Calculated properties

Task: estimate the PBEsol result for the (110) surface of HfZrCoNi in Amm2 (7.6 Å film).
Answer: calculated electronic band gap 0.0 eV

Task: estimate the mTASK result for a two-dimensional (2D) nanosheet of rhombohedral Nb2Mo2O11 in No. 166 (1L).
Answer: calculated smallest direct gap 3.429 eV

Task: estimate the LDA result for C substituting for O in pyrite-type PbO2 in Pa-3 (1 in 16).
Answer: calculated highest occupied to lowest unoccupied eigenvalue gap 0.000 eV

Q: What does PBEsol give for a substitutional Bi impurity at the Sb site in cubic RhZnSb in No. 216 (substituted fraction x = 1/8)?
A: The density of states within about 0.4 eV of the Fermi energy is 0.547 states/eV per atom.

Q: What does MEAM (force field) give for monoclinic Ti2Pd5 in No. 15?
A: The volume per atom is 15 Å³ per atom.

Task: estimate the PBEsol result for a neutral Ba-site vacancy in cubic Ba2CrNbO6 in No. 225 (periodic cell with 40 atoms) (remark: not the ground state).
Answer: calculated width of the largest electronic gap close to E_F 0.535 eV and calculated highest occupied to lowest unoccupied eigenvalue gap 0.000 eV

Q: What does LDA give for the Ti2InN MAX phase(11-20) surface (film 7.6 angstroms in thickness) (remark: doubtful: it includes the strain energy of another functional's geometry)?
A: The specific surface energy is 2.3 J/m2.

Task: estimate the r²SCAN+SOC result for a substitutional Hf impurity at the Zr site (site 3 of 7) in monoclinic Zr7TaC4N4 in No. 6 (substituted fraction x = 1/21).
Answer: density of states within about 0.4 eV of the Fermi energy 0.290 states/eV per atom

Q: What does MS0 give for a substitutional Ge impurity at the Ga site in Mo2GaC MAX phase (substituted fraction x = 1/8)?
A: The density of states within about 0.4 eV of the Fermi energy is 0.544 states/eV per atom.

Q: What does PBEsol give for the (110) surface of MgLaAgIn in F-43m (12.9 Å film)?
A: The electron work function is 3.5 eV.

Task: estimate the PBEsol result for trigonal Pt3Cu2 in No. 164.
Answer: C33 358.6 GPa, C44 45.31 GPa, ν_H 0.352, v_L (polycrystal) 4.478 km/s, transverse acoustic velocity v_T in polycrystalline form 2.138 km/s and Debye temperature derived from elastic moduli 298.7 K

Task: estimate the vdW-DF-C09 result for tetragonal HfNi8 in No. 139.
Answer: density of states within about 0.2 eV of the Fermi energy 1.353 states/eV per atom, DOS spin polarization near E_F -42.98 % and maximum atom-resolved spin moment 0.272 Bohr magnetons

Q: What does r²SCAN give for AlB2NSb2 in Cm?
A: The volume per atom is 16 Å³ per atom.

Task: estimate the PBEsol result for monoclinic Cd3Zn3S2Te3Se in No. 6.
Answer: effective mass of electrons 0.08 m₀

Task: estimate the PBEsol result for cubic Mn4RhAu3Sb4 in No. 215.
Answer: formation energy per atom 0.0 eV per atom

Q: What does PBEsol give for the tetragonal ordered Mg0.5Cd0.25Zn0.25O(100) surface in No. 121 (film 9.4 angstroms in thickness)?
A: The specific surface energy is 2.4 J/m2.

Task: estimate the r²SCAN result for monoclinic NaLi2AgIn2Ga2S8 in No. 5.
Answer: volume per atom 23 Å³ per atom

Q: What does PBEsol give for the tetragonal Pt2AgZn2(100) surface in No. 127 (film 7.3 angstroms in thickness) (remark: doubtful: the k-mesh, or the interpolation on it, may be too coarse)?
A: The electron work function is 4.8 eV.

Task: estimate the PBEsol result for the tetragonal Sc2NiIn(110) surface in No. 123 (film 6.7 angstroms in thickness) (remark: doubtful).
Answer: density of states within about 0.2 eV of the Fermi energy 0.800 states/eV per atom

Q: What does PBEsol give for a substitutional Ga impurity at the W site in scheelite-type barium tungstate in No. 88 (substituted fraction x = 1/4)?
A: The total magnetic moment per cell is 2.999 Bohr magnetons and the maximum atom-resolved spin moment is 0.551 Bohr magnetons.

Task: estimate the MS2 result for the trigonal TaNbC(11-20) surface in No. 156 (film 7.8 angstroms in thickness).
Answer: electron work function 3.5 eV

Task: estimate the PBEsol result for monoclinic KAgInCl6 in No. 5.
Answer: formation energy per atom -1.1 eV per atom

Task: estimate the r²SCAN+rVV10 result for the tetragonal Hf4NiSn(101) surface in No. 124 (film 8.4 angstroms in thickness).
Answer: density of states within about 0.2 eV of the Fermi energy 1.042 states/eV per atom

Task: estimate the SOGGA result for triclinic In8N4P2SbAs in No. 1 (remark: doubtful: it includes the strain energy of another functional's geometry).
Answer: mixing energy relative to In4N2PAs and In4N2PSb in the Cm structure 6.893 meV per atom